DFT-PBEsol run on AuAlTe2 (P3m1, trigonal), (11-20)-oriented surface, slab thickness = 8.8 Å finished: mean nearest-neighbour distance = 2.625 Å, height difference between the highest and lowest nuclei in the film = 8.080 Å, minimum distance between any two atoms = 2.572 Å
DFT-PBEsol run on scandium monosulfide (ScS), (110)-oriented film, ~11 Å thick, outermost Sc replaced by In finished: mean nearest-neighbour distance = 2.575 Å, vertical distance between the top and bottom atoms = 10.90 Å, first-neighbor distance from a substitutional site to the film's host atoms = 2.756 Å
DFT-PBEsol run on CoFe (Cmmm), (100) surface, 7.0 Å film finished: mean nearest-neighbour distance = 2.361 Å, height difference between the highest and lowest nuclei in the film = 5.486 Å, minimum distance between any two atoms = 2.338 Å
DFT-PBEsol run on Al2InGa3Sb6 (P31m, trigonal), (10-10)-oriented surface, slab thickness = 19.7 Å finished: mean nearest-neighbour distance = 2.655 Å, height difference between the highest and lowest nuclei in the film = 18.31 Å, minimum distance between any two atoms = 2.607 Å
DFT-PBE run on rock-salt calcium oxide, (001)-oriented surface, slab thickness = 4.8 Å finished: mean nearest-neighbour distance = 2.319 Å, height difference between the highest and lowest nuclei in the film = 2.349 Å, minimum distance between any two atoms = 2.319 Å
DFT-PBEsol run on PtNiGeSi (Pmn2_1, orthorhombic), (100)-oriented surface, slab thickness = 5.3 Å finished: mean nearest-neighbour distance = 2.328 Å, height difference between the highest and lowest nuclei in the film = 3.523 Å, minimum distance between any two atoms = 2.278 Å
DFT-PBEsol run on nickel monoaluminide (NiAl) (R-3m, rhombohedral), (10-10)-oriented surface, slab thickness = 4.7 Å finished: mean nearest-neighbour distance = 2.381 Å, height difference between the highest and lowest nuclei in the film = 4.014 Å, minimum distance between any two atoms = 2.355 Å
DFT-PBE run on InGaNAs (P3m1, trigonal), (11-20)-oriented surface, slab thickness = 7.6 Å finished: mean nearest-neighbour distance = 2.097 Å, height difference between the highest and lowest nuclei in the film = 6.846 Å, minimum distance between any two atoms = 1.857 Å